Crystal, Functional, Remark, Thermochemical threshold at 0 K [eV]
gas-phase ion-pair formation e⁻ + GaMe(OH) → Ga(OH)⁺ + CH3⁻ + e⁻, PBE0-D3(BJ)//ωB97X-D3(BJ), not checked against measurements, 10.52
HfCl3⁺ formation from gas-phase HfFCl3 (e⁻ + HfFCl3 → HfCl3⁺ + F + 2e⁻), CCSD(T)//ωB97X-D3(BJ), not checked against measurements, 14.66